Simulation summary

hexagonal N₃PTi₄ (P6₃/mmc), (101̄2) slab
functional: r²SCAN
work function: 3.32 eV

LiCoAsO4 (Pnma)
functional: r2SCAN+U
density: 4.45 g/cm³
energy above competing phases: 6 meV/atom

rhombohedral ordered Mg₀.₈Cd₀.₂S (R3m)
functional: r2SCAN+rVV10
bulk modulus: 61 GPa

orthorhombic triiron boride, (100) slab
functional: r²SCAN
work function: 4.02 eV